Calculated properties

Q: What does r2SCAN on r2SCAN+rVV10 geometries give for a surface Si atom (bonded to F and 3 Si, and to N of the adsorbate; 1.3 Å below the adsorbate-free surface's top heavy atom) beside intact adsorbed HNMe2 on dimerized Si(100) (2×1) with a monolayer of F, one on each dimer atom (coverage 0.85 per nm²)?
A: The ground-state Bader charge of Si is 1.34 e and the atoms-in-molecules (AIM) charge on Si with the core vacancy present and its charge counted is 0.20 e.

Q: What does r2SCAN on r2SCAN+rVV10 geometries give for a Si atom (in C2H6ClSi; bonded to 2 C and Cl, and to O of the surface) of the adsorbed product of the step O-H* + SiMe3Cl → O-SiMe2Cl* + CH4 on α-cristobalite SiO2(101) with 4.9 Q³ silanols/nm² (coverage 0.61 per nm²) (remark: the product may have lower forms)?
A: The ground-state Bader charge of Si is 2.92 e, the atoms-in-molecules (AIM) charge on Si with the core vacancy present and its charge counted is 2.29 e and the number of electrons gained by the adsorbate on core-hole formation from Bader analysis, which overestimates the charge transfer is 0.21.